Computed values

| compound | symmetry | functional | mean atoms-in-molecules (AIM) charge on Li [e] | mean atoms-in-molecules (AIM) charge on Sn [e] | mean atoms-in-molecules (AIM) charge on O [e] |
|---|---|---|---|---|---|
| Li<sub>4</sub>Sn<sub>3</sub>O<sub>8</sub> | R-3m | r2SCAN | 0.90 | 2.50 | -1.39 |